First-principles data

Compound; Functional; Remark; Γ-point LO phonon wavenumber [cm⁻¹]
scheelite-type CaWO4; HSE06+D3; the highest of several in any direction; 931